Computed values

| Compound | System | Method | Remark | Result |
|---|---|---|---|---|
| amorphous In-Ga-Zn oxide (In:Ga:Zn = 4:1:1) | O atom (bonded to 4 In; 3.44 Å from the defect) at an O vacancy holding two H (charge 0; as two H on metals; the missing O was bonded to 3 In and 1 Ga; nearest metals In at 2.2 Å, In at 2.2 Å, In at 2.2 Å, Ga at 2.3 Å and In at 3.1 Å) | r2SCAN | such values missed their lab check; a learned potential made the glass | ¹⁷O quadrupole coupling C_Q (eQV_zz/h) 2.61 MHz; quadrupolar asymmetry 0.54 |
| reactant complex of the gas-phase protolysis Nb((CH3)3CN)(N(CH3)2)3 + HCOOH → Nb((CH3)3CN)(N(CH3)2)2(HCOO) + HN(CH3)2 | spin singlet | PBE0-D3(BJ)//ωB97X-D3(BJ) | not checked against measurements | H − H(separated reactants) at 298 K -51.6 kJ mol⁻¹ |
| an O vacancy holding one H in amorphous In-Ga oxide (In:Ga = 1:2) | charge 0, with H bonded to Ga at 1.54 Å, Ga at 1.94 Å, and 2.34 Å from the nearest O | r2SCAN | a learned potential made the glass | q_Bader(H) -0.40 e |
| gas-phase dissociation Si(nPr)Cl2 → SiCl2 + nPr | - | PBE0-D3(BJ)//ωB97X-D3(BJ) | not checked against measurements | bond strength (BDE, 0 K) 2.03 eV |
| reaction cyclo[CH2CH2CH2CH2CH2CH]* → cyclo[CH2CH2CH2CH2CHCH]* + H* on Si-terminated hexagonal MoSi2(10-11) | - | rev-vdW-DF2 | not checked against measurements | reaction energy E_rxn, non-interacting separate adsorbates -0.13 eV |
| amorphous InGaZnO4 of low density (4.75 g/cm³) | O atom (bonded to 2 In and 1 Ga at 1.81 to 2.37 Å), defect-free, quenched sample 2 | r²SCAN with semicore states | such values missed their lab check; a learned potential made the glass | ¹⁷O quadrupole coupling C_Q (eQV_zz/h) -4.21 MHz |
| SiO2 (amorphous, Si:OH = 6:1, model formula Si36O75H6) | one CH4 molecule, at the TS, bottleneck of one cell, ring = 10 Si + 10 O, d(bottleneck center–nearest atom) = 2.37 Å in the unperturbed host, guest–host d_min = 2.02 Å for H···O | r²SCAN+rVV10 | the glass is a bond-switching model | overall charge on the molecule by Bader partitioning 0.01 e; max. bond length (molecule) 1.086 Å; largest atomic displacement u_max (glass atoms only) 0.58 Å; glass-network distortion energy ΔE_dist 0.41 eV |
| SiI2N(C(CH3)(NCH3))(CH3)* → SiIN(C(CH3)(NCH3))(CH3)* + I* on Si-terminated RhSi(011) (MnP-type, b < a < c) | - | optB88-vdW//rev-vdW-DF2 | not checked against measurements | reaction energy E_rxn, non-interacting separate adsorbates -0.63 eV |
| gaseous Nb(O)Me3⁻ | doublet, anion of: trimethyloxoniobium | ωB97X-D3(BJ) | - | largest ∠C–Nb–O 118 degrees |
| a-Al2O3 (7.2 OH/nm²) | O atom (bonded to H and C; donating an H bond to O) of intact adsorbed hexafluoroacetylacetone (enol), surface coverage 0.90 nm⁻² | r²SCAN+rVV10 | one small patch, and a learned potential made the glass; the surface is metastable, as it has a lower form | internuclear distance of the oxygen-hydrogen bond 1.06 Å; internuclear distance of the oxygen-carbon bond 1.27 Å; H···A contact length of the donated hydrogen bond (A = O) 1.44 Å; height relative to the topmost heavy atom of the surface before adsorption 0.6 Å |
| In–N oxidation by Br2(aq) in InN modeled as the In(OH)2(H2O)-NH2 cluster | stepwise oxidative pathway, 1 M etchant, 3 added explicit waters | PBE0-D3(BJ)/SMD//B3LYP-D4 | this method missed its lab check; rough, as its top isn't a saddle; the metal has fewer neighbors than in many solids, so may react far more easily than its film; the metal may hold too few waters; ωB97M-V's barriers on metals are below measured ones | Gibbs free energy barrier at 25 °C (largest rise from the reactants or any preceding minimum) 67.0 kJ mol⁻¹; per-bond log10 TST rate (rate in s⁻¹) for 1 M etchant at T = 25 °C 1.1 |
| scission of surface-bound Mo(PF)F2 into surface-bound MoF2 and PF on Mo(110) | - | harmonic transition-state theory on rev-vdW-DF2 | this method missed its lab check on barriers | log10 of the forward rate constant in s⁻¹ at 200 °C 8.3; log10 of the forward rate constant in s⁻¹ at 300 °C 9.1; log10 of the forward rate constant in s⁻¹ at 400 °C 9.6; lg(k_rev/s⁻¹) at 300 °C, site-normalised, unit coverages 6.3 |
| ZnO | nitrogen atom occupying an oxygen lattice site, charge 0, spin 1/2, about Cs symmetry, nucleus: N with 4 Zn at 1.96 to 2.01 Å, part of the defect and with the most spin | PBEsol on HSE06 geometries | its structure isn't quite that of the measured centre | ¹⁴N isotropic hyperfine coupling constant 13.8 MHz; ¹⁴N anisotropic hyperfine constant b (A∥ = a + 2b) 21.7 MHz; ¹⁴N nuclear quadrupole coupling constant 3.57 MHz; spin density integrated over the atom's Voronoi cell 0.473 electrons |
| wurtzite GaN with 8.33% Ca and 8.33% Zr on the cation sublattice | (0001) film, 0% biaxial strain, one Ga40Ca4Zr4N48 SQS | r²SCAN+rVV10 | not checked against measurements | basal-plane static dielectric constant at fixed strain 10.58; static dielectric constant along c at fixed strain 12.61 |
| the aqueous conversion of [Cd(C2H8N2)(H2O)4]²⁺ (octahedral, singlet, ligand bound by 2 amine N) to [Cd(C2H8N2)(H2O)2]²⁺ (tetrahedral, singlet, ligand bound by 2 amine N) | balanced by liquid water; ligand, in any protonation state: ethylenediamine | LC-ωPBE-D3(BJ)/SMD//B3LYP-D4 with no outer waters | not checked against measurements | Gibbs energy change under standard-state conditions at 25 °C 13.0 kJ mol⁻¹ |
| P21/c HfO2 co-doped with 12.5% Al and 6.25% Ge on the cation sublattice, charge-compensated by vacancies on 3.12% of O sites | 0 GPa, Hf26Al4Ge2O62 quasirandom supercell, single configuration | LDA | not checked against measurements | mean high-frequency relative permittivity 4.72 |